First-principles data

triclinic C$_{12}$H$_{12}$N$_{2}$Te$_{2}$ in P$\bar{1}$, triclinic | PET-MAD-S 1.6+D3(BJ) (machine-learned potential) | ΔE$_{f}$ 0.0 eV/atom
trigonal SnCuAg$_{2}$ in P3m1, trigonal | LDA | ΔE$_{f}$ 0.2 eV/atom
tetragonal Ni$_{4}$Ti$_{3}$ in I4/mmm, tetragonal | r2SCAN | ΔE$_{f}$ -0.3 eV/atom
monoclinic V$_{3}$Si$_{5}$Ge in C2, monoclinic | r2SCAN+SOC | ΔE$_{f}$ -0.4 eV/atom
monoclinic TiHfS$_{2}$Se$_{2}$ in P2/m, monoclinic, at the lattice parameters of HfZrS$_{2}$Se$_{2}$ | rev-vdW-DF2 | theoretical band gap 0.2 eV
trigonal BiIn$_{5}$Ag$_{2}$Ni$_{2}$ in P3m1, trigonal, P = 1 GPa | PBEsol | volume per atom 20 A^3/atom
CoAl3 in P63/mmc, +2.25% uniaxial strain along [0001] | PET-OMat-S (machine-learned potential) | volume per atom 14 A^3/atom
tetragonal NbRb$_{3}$O$_{4}$ in I$\bar{4}$2m, tetragonal, (100) in-plane biaxial strain of +4.5%, no out-of-plane cell relaxation | r2SCAN | strain-induced change in total energy 17.64 meV/atom | half-trace of the in-plane stress tensor (compression negative) 2.473 GPa
monoclinic Si$_{3}$C$_{4}$ in C2/m, monoclinic, [100]–[010] shear strain: +1.5% | HSE06 | average distance from each atom to its closest neighbor 1.701 Å | minimum first-shell coordination distance d$_{min}$ of C 1.562 Å | maximum first-shell bond length around carbon 1.921 Å
orthorhombic ZnMg$_{2}$S$_{2}$Se in Cmc2$_{1}$, orthorhombic | r2SCAN | volume per atom 23 A^3/atom
Pd6BiTe2 in I4mm | PBEsol | volume per atom 19 A^3/atom
MgPb4SSe4 in I4/m, at 1.5 GPa | BEEF-vdW | directional harmonic mean hole mass ⟨1/m$_{h}$*⟩⁻¹ 0.234 m_0
triclinic C$_{6}$H$_{11}$NS$_{5}$ in P1, triclinic | HSE06+D3(BJ) | theoretical band gap 3.1 eV
triclinic C$_{7}$H$_{7}$NO$_{3}$S in P$\bar{1}$, triclinic, P = 6 GPa | G0W0+BSE | lowest direct exciton binding energy 1.125 eV | first bright exciton energy E$_{X}$ 3.026 eV | BSE refractive index at 589 nm 2.046
rhombohedral Zn$_{5}$Be$_{2}$S$_{7}$ in R3m, rhombohedral, (0001)-plane biaxial strain: +3% | evGW0@r2SCAN | theoretical band gap 4.0 eV
orthorhombic AuPt$_{5}$ in Cmmm, orthorhombic | r2SCAN (remark: doubtful: two programs disagree under PBEsol) | extinction coefficient at 589 nm 4.826
orthorhombic TaLiO$_{3}$ in Cmmm, orthorhombic | PBEsol | directional harmonic mean hole mass ⟨1/m$_{h}$*⟩⁻¹ 2.059 m_0
orthorhombic GaInSrO$_{4}$ in Imma, orthorhombic | HSE06 | theoretical direct band gap 3.379 eV
tetragonal AlCu$_{3}$Ru in I4mm, tetragonal | PBEsol | ΔE$_{f}$ 0.1 eV/atom
cubic Fe$_{7}$Mn in Im$\bar{3}$m, cubic | PBEsol | DOS within ~0.2 eV of E$_{F}$ 1.105 states/eV per atom | spin polarization near the Fermi level 48.83 % | Voigt–Reuss–Hill shear modulus 105.8 GPa | aggregate Young's modulus Y (VRH) 276.6 GPa | elastic modulus C$_{11}$ 324.7 GPa | elastic modulus C$_{12}$ 197.0 GPa
monoclinic C$_{2}$H$_{12}$Ga$_{2}$N$_{2}$ in P2$_{1}$/c, monoclinic | rVV10 | theoretical direct band gap 4.585 eV
monoclinic Al$_{2}$Mo$_{2}$La$_{2}$C in C2/m, monoclinic | MACE-MPA-0 (machine-learned potential) | bulk modulus 90 GPa
tetragonal Zn$_{2}$Au$_{4}$FeMn in P4/mmm, tetragonal | r2SCAN | ΔE$_{f}$ -0.2 eV/atom
rhombohedral KNbO3 in R3m, +1.5% shear strain between [11-20] and [1-100] | DSH | theoretical band gap 4.9 eV
orthorhombic Al$_{4}$PtRu$_{3}$ in Pmmm, orthorhombic | HSE06 | theoretical band gap 0.0 eV
tetragonal InFe$_{2}$Ti in P4/mmm, tetragonal | r2SCAN (remark: doubtful: it relaxed to a cell whose proportions differ from the given one's by over 8%) | wavenumber of the lowest-lying optical phonon at the Brillouin zone centre (negative if imaginary) 103.2 1/cm
orthorhombic Sn$_{4}$Mn$_{4}$YLa$_{2}$ in Immm, orthorhombic, P = 6 GPa | r2SCAN (remark: not the ground state) | lattice parameter a 4.604 Å | unit cell dimension b 7.093 Å | c 15.02 Å | mass per unit volume 7.188 g/cm³ | average distance from each atom to its closest neighbor 2.834 Å | minimum first-shell coordination distance d$_{min}$ of Y 3.107 Å
triclinic Zr$_{4}$C$_{2}$NO in P$\bar{1}$, triclinic | HSE06 | DOS within ~0.4 eV of E$_{F}$ 0.228 states/eV per atom
tetragonal Ru$_{2}$YP$_{2}$ in P4/nmm, tetragonal | r2SCAN | DOS within ~0.2 eV of E$_{F}$ 0.498 states/eV per atom
tetragonal NiAu$_{4}$ in I4/mmm, tetragonal | EAM (force field) (remark: without LO-TO splitting) | ω$_{max}$(Γ) 193 1/cm
monoclinic C$_{3}$H$_{3}$BrN$_{2}$O$_{3}$ in P2$_{1}$/m, monoclinic | SCAN+rVV10 | electron effective mass 3.83 m_0
tetragonal Rh$_{6}$CrLa in P4/mmm, tetragonal | HSE06 | bulk modulus 193 GPa